Calculated properties

r²SCAN with HSE06's shift run on amorphous 49.3In₂O₃–28.4ZnO–22.4SnO₂ (mol%) (remark: a learned potential made the glass) finished: refractive index (633 nm) = 2.125